Simulation summary

Task: estimate the r²SCAN+rVV10 result for the etch step H(g) → H (on the site's own Ge), with the surface's Ge-Si and Ge-Cl parted, and Si-Cl formed (the first reaction of H• near the Ge-Si back bond of (*Si)GeCl3; once the site has reacted with 2 Cl2) on 2×1-reconstructed Si0.5Ge0.5(100) surface, one Cl per dimer atom (at a site where one Ge atom starts bonded to Cl at 2.17, Cl at 2.17, Cl at 2.17, Si at 2.52 Å, 1.22 nm² cell) (remark: includes the strain of a crowded layer; one random arrangement of the alloy).
Answer: Ge-H distance at the transition state (a bond that the reaction forms) 2.01 Å and lower bound on the transition state's imaginary frequency 304 cm-1